Computed values

r2SCAN+rVV10 predicts that anti-Ruddlesden–Popper Ca4As2O in I4/mmm has a formation energy per atom of -1.98 eV per atom.